formula; space group; case; theory; remark; result; expt.
rhombohedral scandium chromium aluminum sulfide ScCr2AlS6; No. 146; substitutional gallium on the aluminum site (Ga_Al), site fraction 1/4; HSE06; -; "theoretical max. energy gap near EF 1.591 eV; theoretical energy gap between occupied and unoccupied states 1.591 eV; net spin magnetisation per cell 24 μB; largest atomic spin magnetic moment 2.987 μB"; -
inverse spinel NiFe2O4; Imma; -; r2SCAN; -; largest atomic spin magnetic moment 4.104 μB; NiFe2O4 (inverse spinel, Fd-3m): ordered moment = 4.86 μB (for Fe, tetrahedral A site, neutron diffraction)
hexagonal intermetallic Ca3Pt2In3(10-10) surface; No. 189; 19.1 Å thick; PBEsol; -; work function φ 2.88 eV; -
hexagonal intermetallic ZrCuAl(11-20) surface; No. 187; 4.2 Å thick; PBEsol; -; surface energy σ 1.91 J m⁻²; -
orthorhombic calcium cadmium oxide Ca2CdO3; No. 71; -; PBEsol; -; lowest optical phonon frequency at Γ (imaginary shown as negative) 117.0 cm⁻¹; -
orthorhombic scandium copper tin sulfide ScCuSnS3(1 1 0) surface; No. 36; 10.8 Å thick; TM; -; ionization potential (IP) 5.10 eV; -
monoclinic Zn2SiF8(0 0 1) surface; No. 12; 8.5 Å thick; PBEsol; -; CBM depth below vacuum 3.89 eV; -
orthorhombic intermetallic TiV3In2; No. 38; -; PBEsol; -; "N(E) within ~0.4 eV of EF 1.116 states/eV per atom; G_Hill 75.94 GPa; VRH-averaged elastic modulus E 192.4 GPa; highest Γ-point phonon frequency of the simulation cell 281.3 cm⁻¹; mixing enthalpy with respect to I4/mmm V2In and I4/mmm Ti2In 45.12 meV atom⁻¹; ν (Hill average) 0.267"; -
tetragonal intermetallic Sr2Ir3PtGa4; No. 115; neutral platinum antisite on the gallium site (Pt_Ga) (site 1 of 3), 30-atom supercell; HSE06; -; N(E) within ~0.4 eV of EF 0.300 states/eV per atom; -
monoclinic hafnium zirconium titanium silicide HfZrTi2Si8; No. 6; neutral titanium monovacancy (V_Ti) (site 2 of 2), 24-atom simulation cell, with respect to the elemental phases; r2SCAN; -; defect formation energy 3.29 eV; -
Mg2Fe3Sn; R-3m; Cd substituting for Mg, 1 in 8; MACE-MPA-0 (machine-learned potential); -; substitution energy 0.51 eV; -
tetragonal intermetallic Ba5AgZn4(1 0 1) surface; No. 123; 11.8 Å thick; HSEsol; -; work function φ 2.74 eV; -
cubic rubidium rhodium hydride Rb3RhH6; No. 225; -; PET-OMat-S+D3(BJ) (machine-learned potential); -; volume 16.1 Å^3/atom; -
monoclinic intermetallic NbW2Mo8; No. 12; -; r2SCAN; -; volume 15.9 Å^3/atom; -
orthorhombic thallium fluoride TlF3(0 1 0) surface; No. 62; 3.5 Å thick; vdW-DF-cx; doubtful: it includes the strain energy of another functional's geometry; surface energy σ 0.44 J m⁻²; -
orthorhombic intermetallic ScTiIr(1 0 0) surface; No. 62; 9.7 Å thick; LDA; doubtful: it includes the strain energy of another functional's geometry; surface energy σ 2.30 J m⁻²; -